Ru-Pt compound Ru6Pt (No. 166), (11-20) surface, 5.4 Å thin film; optB88-vdW; work function φ: 5.09 eV
Se4SiY5 (No. 87), (100) surface, 9.0 Å thin film; r2SCAN meta-GGA; work function φ: 2.63 eV
Ca-Zn-Sn compound CaZnSn (No. 62), (001) surface, 11.9 Å thin film; GGA-PBEsol; work function φ: 2.76 eV
Nb3Al8 (C2/m), (100) surface, 4.6 Å film; GGA-PBEsol; work function φ: 4.06 eV
Pd-Al compound PdAl3 (No. 62), (100) surface, 13.4 Å thin film; BEEF-vdW; work function φ: 4.27 eV
Ba-Mg-Sn compound Ba2Mg6Sn3 (No. 189), (10-10) surface, 15.1 Å thin film; GGA-PBEsol; work function φ: 3.14 eV
ruthenium antimonide (RuSb) (No. 62), (010) surface, 3.8 Å thin film; GGA-PBEsol; work function φ: 4.74 eV
titanium telluride (Ti5Te) (No. 65), (100) surface, 6.0 Å thin film; r2SCAN+SOC; work function φ: 3.80 eV
Ir2CuO6 (P42/mnm), (100) surface, 8.9 Å film; GGA-PBEsol; work function φ: 6.56 eV
Nb-Fe-Pd compound Nb2FePd (No. 123), (110) surface, 4.0 Å thin film; HISS; work function φ: 4.45 eV
Sr-Au-Ag-Zn compound SrAu2AgZn2 (No. 164), (11-20) surface, 6.7 Å thin film; DFT-LDA; work function φ: 3.50 eV
Ta-Cu-Zn compound TaCu2Zn3 (No. 123), (110) surface, 6.0 Å thin film; r2SCAN meta-GGA; work function φ: 4.50 eV
barium platinum silicide (BaPt4Si4) (No. 87), (100) surface, 12.7 Å thin film; GGA-PBEsol; work function φ: 4.27 eV
TaMoSe4 (Pmma), sheet, 2 layers; rVV10; work function φ: 5.56 eV
ScAuCuGa (F-43m), (110) surface, 4.5 Å film; GGA-PBEsol; work function φ: 3.99 eV
Sc-Pt-Ag-Zn compound ScPtAgZn (No. 216), (110) surface, 9.0 Å thin film; DFT-LDA; work function φ: 4.04 eV
LaIrAl3, (100) film, about 9 Å thick, with Ga for the outermost Al; HSE06 hybrid DFT; work function φ: 3.84 eV
Ag-Al compound Ag4Al3 (No. 166), (11-20) surface, 7.2 Å thin film; SCAN+rVV10; work function φ: 4.22 eV
Sc-Au-Ga compound Sc3AuGa2 (No. 123), (110) surface, 7.2 Å thin film; SOGGA; work function φ: 3.92 eV
Pt-Au compound Pt2Au, film with its surfaces parallel to the (0001) planes, t_film ≈ 14 Å, surface ∥ parent {111}_cubic, outermost Pt → Ni; HSE06 hybrid DFT (remark: doubtful); work function φ: 4.09 eV
C14 Laves phase ScTc2 (P63/mmc), (10-10) surface, 9.0 Å film; GAM; work function φ: 3.44 eV
IrRh2 (I41/amd), (001) surface, 17.1 Å film; GGA-PBEsol; work function φ: 5.47 eV
Fe-Co-Zn compound FeCoZn (No. 107), (110) surface, 10.1 Å thin film; GGA-PBEsol; work function φ: 4.98 eV
scandium manganese silicide (ScMnSi) (No. 129), (001) surface, 13.3 Å thin film; HSE06 hybrid DFT; work function φ: 3.14 eV
Mg5Y, (101) film, about 13 Å thick ({301} on the underlying tetragonal axes); DFT-LDA; work function φ: 3.71 eV
scandium molybdenum nitride (Sc5MoN6) (No. 12), (010) surface, 4.7 Å thin film; GGA-PBEsol (remark: doubtful); work function φ: 2.47 eV
CoFe (Pm-3m), (110) surface, 4.0 Å film; HSE06 hybrid DFT (remark: doubtful); work function φ: 4.81 eV
La3NiPt2Sn2Zn (No. 38), (010) surface, 6.5 Å thin film; r2SCAN meta-GGA; work function φ: 2.38 eV
Y3Au2Zn (P4/mmm), (110) surface, 12.6 Å film; r2SCAN+SOC; work function φ: 3.43 eV
hafnium tin platinum sulfide (HfSnPtS6), Bi(Pt) in a sheet, sublattice concentration 1/4; DFT-LDA (remark: doubtful); work function φ: 6.51 eV
Zr5S2 (C2/c), (001) surface, 6.4 Å film; HSE06 hybrid DFT; work function φ: 3.47 eV
titanium vanadium oxide (TiVO4) (No. 44), (010) surface, 3.8 Å thin film; SOGGA; work function φ: 4.56 eV